r2SCAN predicts that Si with 1 F, 1 H and 3 extra Si added (charge state +2, configuration 421228) has an E_rel (start = 0) of -0.27 eV.